HfO2(-111) (monoclinic, hydroxylated, 2.3 terminal OH nm⁻² + 2.3 bridging OH nm⁻²), I atom (bonded to Hf of the surface; accepting an H bond from O) of reacted HfI4 (split into HfI3 (on Hf and O) and I (on Hf)), adsorbate coverage of 0.76 per nm²; HSE06 ΔSCF on r2SCAN+rVV10 geometries (remark: not checked against measurements; other products may be lower); I 3d5/2 BE shift (reference: I attached to Hf in HfI4 vapor) -2.96 eV
silicon (Fd-3m, no. 227), ordered alloy with B on 1 of 16 Si sites, F-43m Si15B cell, zero net charge, [111] tensile loading, transverse and shear stresses relaxed; r2SCAN; strain energy at 15% tensile strain 202.4 meV atom⁻¹; strain energy at 16.2% tensile strain 232.3 meV atom⁻¹; strain energy at 17.5% tensile strain 262.4 meV atom⁻¹; strain energy at 18.8% tensile strain 292.0 meV atom⁻¹; strain energy at 20% tensile strain 320.6 meV atom⁻¹
wurtzite-structure Al0.75Sc0.25N with 4.17% of its cation sites occupied by Lu, cell and ions relaxed to zero stress, one Al34Sc12Lu2N48 SQS cell, single ferroelectric domain; PBEsol (remark: the same calculation in r2SCAN+rVV10 missed its lab check); d33 20.1 pm/V; d31 -7.5 pm/V; d15 -3.0 pm/V; substrate-clamped piezoelectric response d33,f along c 11.17 pm/V
amorphous indium zinc oxide with an atomic In:Zn ratio of 1:3, Zn atom (bonded to 4 O; 3.11 Å from the defect) at interstitial H (charge -1; as a hydroxyl; nearest metals Zn at 2.0 Å, Zn at 2.2 Å, Zn at 2.6 Å, In at 2.6 Å and Zn at 2.7 Å); LAK on r2SCAN geometries (remark: such values missed their lab check; a learned potential made the glass; it may ionize in a larger cell; metals trap two of the electrons, and in HSE06 such forms are almost never as stable as charge +1); ⁶⁷Zn NMR quadrupolar coupling parameter C_Q -11.9 MHz
an N dangling bond (backed by three Ga) near the interface of SiO2 on the polar faces of Al0.25Ga0.75N, 0.9 Å into the Al0.25Ga0.75N from interface 2, the N face, (000-1), of Al0.25Ga0.75N against SiO2, total charge +1, reaction: N-H + H on an anion → bare N + H2; r2SCAN + harmonic transition-state theory (remark: one path at one site in one model; a lower spin state wasn't relaxed; only H's modes are counted; no tunnelling; not checked against measurements); H/D KIE for the forward step at 125 °C 12.2; H/D KIE for the forward step at 400 °C 4.1
cubic ruthenium monosilicide (Pm-3m, no. 221), free-standing 0.78 nm diameter [110] nanowire, wire stoichiometry Ru8Si8, 16 atoms in the 1D unit cell; PBEsol on rescaled r2SCAN geometries (remark: this method missed its lab check on elements' work functions); workfunction ϕ 4.53 eV
reaction Mo(N(CH3)2)2* → Mo(N(CH3)2)* + N(CH3)2* on Si-terminated tetragonal MoSi2(112); RPBE//rev-vdW-DF2 (remark: no saddle was found on the path); Ea along the proposed path (from the adsorbed reactant) 0.99 eV
fluorine substituting for oxygen in amorphous indium gallium zinc oxide (In:Ga:Zn = 10:1:1), averaged over sites; DD-PBE0 (remark: a learned potential made the glass; not checked against measurements; the sites that gave a value needn't be typical); ΔE for filling V_O with ½F2 (q = 0 → +1, EF = E_CBM, negative if favorable) -4.37 eV
Ag 4-atom cluster supported on TiN(111) with a complete O layer occupying the next layer of N sites, lowest-energy 2D structure, lying flat; r2SCAN+rVV10 (remark: an idealized termination); minimum Ag–Ag distance within the cluster 2.69 angstrom; min. distance to a surface oxygen atom 2.41 angstrom; overall charge state of the cluster from Bader charge analysis 1.34 e; ms of the cluster (Hirshfeld, net) 0.0 μB; adhesion energy relative to the free cluster frozen in its supported geometry (positive = bound) 2.30 eV
SiBr4 on Si0.5Ge0.5(100)-(2×1):H, one H on every dimer atom, intact molecule, surface coverage 0.82 nm^-2; r2SCAN+rVV10 (remark: one random arrangement of the alloy); sum of the net atomic Bader charges over the adsorbate -0.01 e; vacuum level shift ΔE_vac due to adsorption -0.05 eV
O DB with two Hf back bonds near the amorphous HfO2/monolayer WSe2 interface, 1.4 Å into the a-HfO2 from interface 2; r2SCAN+rVV10 (remark: one site in one model; shallow levels aren't counted); thermodynamically stable charge state over the entire 1L-WSe2 band gap -1 e
SiO2(101) surface in the α-cristobalite phase with a silanol number of 4.9 OH/nm² (single silanols), etch step (*O)SiF3 + MeOH(g) → *OH + SiF3(OCH3)(g) (MeOH breaking the last Si-O back bond; once the site has reacted with 2 HF), lateral cell size: 1.63 nm²; r2SCAN+rVV10 (remark: the saddle covers only a later part of the step); Si-O distance at the transition state (a bond that the reaction forms) 1.77 Å; O-H distance at the transition state (a bond that the reaction forms) 1.17 Å; oxygen–hydrogen separation in the transition state for the bond that breaks 1.27 angstrom; silicon–oxygen separation in the transition state for the bond that breaks 2.00 angstrom; lower limit on the imaginary-mode frequency νi at the saddle point 813 1/cm
SnCl4 adsorbed on fluorinated α-Al2O3(0001), with 15.3 bridging F per nm², coverage 0.73 per nm², intact; r2SCAN+rVV10; sum of the net atomic Bader charges over the adsorbate 0.03 e; vacuum level shift ΔE_vac due to adsorption 0.04 eV
β-Si3N4(0001) with 6.0 NH2 and 6.0 NH per nm², band of the less bonded N-H stretch of hydrogen-bonded NH2 bonded to Mo and Si (one mode per cell) at the reacting site after the step Mo(CO)6 → Mo(CO)5* + CO, 1.5 nm² cell; r2SCAN+rVV10 (remark: not checked against measurements; the product may have lower forms); out-of-plane IR intensity per cell 1.6 km/mol
dissociation of adsorbed Mo(NH)F4 into adsorbed Mo(NH)F3 and F on Mo/N-terminated β-Mo2N(001); r2SCAN+rVV10//rev-vdW-DF2 (remark: the same calculation in rev-vdW-DF2 missed its lab check); activation energy (Ea) relative to the adsorbed reactant state 0.70 eV
gaseous Zn(O2CH)2, name: bis(formato)zinc; CCSD(T)//ωB97X-D3(BJ) (remark: not checked against measurements); vertical ionization energy 11.57 eV; IP_ad (cation rearranges during geometry optimization) 10.67 eV; electron affinity (adiabatic, anion rearranged) 0.61 eV; VDE of the rearranged anion 2.36 eV
amorphous oxide with a metal composition of In:Ga:Zn = 2:3:1, O atom (bonded to 2 In and 1 Ga; 2.24 Å from the defect) at an O vacancy holding two H (charge 0; as two H on metals; the missing O was bonded to 2 In, 1 Ga and 1 Zn; nearest metals In at 1.8 Å, Ga at 2.1 Å, Zn at 2.4 Å, In at 2.4 Å and In at 3.4 Å); r2SCAN (remark: not checked against measurements; a learned potential made the glass; with the core hole its sign may differ); initial-state contribution to the O 1s binding energy shift from the average over O atoms in the defect-free film -0.04 eV; initial-state contribution to the O 1s binding energy shift, referenced to the same atom with no defect present 0.24 eV
(Zn, Hf)-codoped w-AlN with Zn on 16.7% and Hf on 16.7% of cation sites, (0001) film, 0% biaxial strain, one Al32Zn8Hf8N48 SQS, single-domain; PBEsol (remark: the same calculation in r2SCAN+rVV10 missed its lab check); piezoelectric modulus d33,f of a laterally clamped film along the surface normal 9.12 pm/V
one N atom replacing one O atom in a-InGaZnO4 at a reduced density of 5.24 g/cm³, at an O site with original bond lengths of 1.86 and 1.88 Å (Ga–O) and 2.04 Å (Zn–O); HSE06 (relaxed in HSE06) (remark: a learned potential made the glass; not checked against measurements, and a related check on crystals missed; the RPA puts such levels lower in energy; one site in one model); transition level (+/−) below Ec 1.04 eV
the gas-phase ligand exchange RuCl4 + AlH3 → RuHCl3 + AlH2Cl; ωB97M-V//ωB97X-D3(BJ) (remark: not checked against measurements; a ground state's spin is unsure); H(products) − H(reactants) at 298 K -149.7 kJ mol⁻¹; ΔG of reaction at 100 °C and 1 bar -158.7 kJ mol⁻¹; ΔG of reaction at 200 °C and 1 bar -161.5 kJ mol⁻¹; ΔG of reaction at 300 °C and 1 bar -164.4 kJ mol⁻¹; ΔG of reaction at 400 °C and 1 bar -167.3 kJ mol⁻¹
MoO2Br2 + H → MoO2Br + HBr reaction with all species adsorbed on Mo(110); rev-vdW-DF2 (remark: this method puts whole depositions too far uphill); ΔrE for separately adsorbed species 2.36 eV
bare Ru(0001) surface, reaction C6H13S* → C6H13* + S* at a full inhibitor layer of hexanethiol (bound by HexSH → C6H13S* + ½ H2; 5.7 per nm²), 1.57 nm² periodic slab model; transition-state theory on optB88-vdW//r2SCAN+rVV10 (remark: r2SCAN+rVV10 missed its lab check on layers' densities and losses; the loss may only thin the layer; the product can fall back, so it assumes a further step that takes 1 s; the products may lie far above their lowest places); log10(net TOF / s⁻¹) at 150 °C, without competing reactions -3.6; log10(net TOF / s⁻¹) at 250 °C, without competing reactions -2.9; log10(net TOF / s⁻¹) at 350 °C, without competing reactions -2.4; log10(net TOF / s⁻¹) at 450 °C, without competing reactions -2.1
diamond (carbon), In_C defect, q = -1, no scattering by free electrons or holes; PBEsol (partly with r2SCAN force constants) + T-matrix and Boltzmann transport (remark: the same calculation in r2SCAN missed its lab check on dopants that give free carriers; from a small supercell, whose images affect the defect strongly); defect concentration giving ΔκL/κL,0 = −10% at room temperature 1.2e+18 cm^-3; defect concentration giving ΔκL/κL,0 = −50% at room temperature 1.8e+19 cm^-3
gas-phase dissociative electron attachment e⁻ + MgH(OEt) → MgH + OEt⁻; CCSD(T)//ωB97X-D3(BJ) (remark: not checked against measurements); Eth (thermochemical, 0 K) 2.62 eV